[one-shot HSE06 on r2SCAN+rVV10 orbitals and geometries] free-standing (110) slab of monoclinic (P21/c) HfO2 with 8 cation layers, at -1.5% biaxial strain, bare (remark: this method missed its lab check; the k-mesh can miss a band edge): ionisation energy (from the bulk band edge, mean of both faces) = 7.05 eV
[r2SCAN+rVV10] a free-standing (-111) film of 5 cation layers cut from monoclinic (P21/c) ZrO2, with 1 × (O replaced by 2 F) on each face per 44 Å² cell (remark: the same calculation in HSE06 missed its lab check; the k-mesh can miss a band edge): ionisation energy (from the bulk band edge, mean of both faces) = 7.34 eV
[one-shot HSE06 on r2SCAN+rVV10 orbitals and geometries] free-standing Hf0.5Zr0.5O2 slab (parent phase: polar orthorhombic Pca21, orientation: (101), cation layers: 8), polar axis c, Hf and Zr in alternate planes, with 1 × (Cl⁻ added on the positive face and H⁺ added on the negative face) per 37 Å² cell (remark: not checked against measurements; sensitive to the arrangement of H; the k-mesh can miss a band edge): ionisation energy (polarization's positive face) = 8.03 eV, ionisation energy (polarization's negative face) = 6.68 eV, electron affinity (polarization's positive face) = 2.68 eV, electron affinity (polarization's negative face) = 1.33 eV, calculated band gap (counting any surface states) = 5.35 eV